Crystal, System, Method, Remark, "Core-level Co 2p3/2 binding energy (from the Fermi level, calibrated to one measured line) [eV]"
bare Co(0001), "surface Co atom (bonded to 9 Co, and to Cl of the adsorbate; level with the adsorbate-free surface's top heavy atom; one of 3 alike) beside the adsorbed product of the step WCl5 → WCl4* + Cl*, coverage 1.19 per nm²", r²SCAN ΔSCF on r²SCAN+rVV10 geometries, "its lab check passed, but had no case like this; the program warned about the relaxation's electronic state; its calibration, in a metal, may not carry over; the product may have lower forms; about the mean of a spin-split line", 778.25